First-principles data

SevenNet-l3i5 (machine-learned potential) run on Ga2NP (space group P3m1, trigonal), at 2.5 GPa finished: volume = 16 Å³/atom
GGA-PBEsol run on Sr3CuFe2O6 (space group P4/mmm), +1.6% biaxial strain in the (001) plane finished: lattice constant a = 3.916 Å, lattice constant c = 10.22 Å, density = 5.658 g/cm³, mean distance to the nearest neighbour = 2.111 Å, shortest distance from O to its first shell of neighbours = 1.958 Å, longest distance from O to its first shell of neighbours = 1.960 Å
PW91+U run on NiBr2, sheet finished: lowest optical phonon at the zone centre (negative if imaginary) = 91.75 cm⁻¹
GGA-PBE run on VOBr, sheet, +4% uniaxial strain along a shortest lattice vector, other dimensions held finished: net moment = 0.7 μB/atom
GGA-PBEsol run on HfO8Si2Zr (space group C222, orthorhombic), with the lattice vectors of HfZrTi2O8 finished: calculated smallest direct gap = 3.466 eV
PBEsol0 run on GeMnO6Sr2 (space group P-3m1, trigonal), at 6 GPa (remark: not the ground state) finished: calculated band gap = 4.6 eV
MACE-MPA-0 (machine-learned potential) run on HfO6Pb2Zr (space group R3m, rhombohedral) finished: volume = 15 Å³/atom
r²SCAN run on CoAgAl2 (space group P4/mmm), +2% uniaxial strain along [001], other dimensions held finished: net moment = 0.2 μB/atom
MACE-MPA-0 (machine-learned potential) run on CSiTaW (space group C2/m, monoclinic) finished: lowest optical phonon at the zone centre (negative if imaginary) = 49.70 cm⁻¹
RPBE run on Br6Cs3Lu (space group Fm-3m, cubic) finished: mean electron mass = 0.36 m_e
LDA run on N2NbTi (space group Fd-3m, cubic) finished: calculated band gap = 0.0 eV
GGA-PBE run on In2O3 (space group Pbca), -1.5% biaxial strain in the (001) plane finished: energy relative to the unstrained cell = 4.324 meV/atom, mean in-plane stress, positive in tension = -3.360 GPa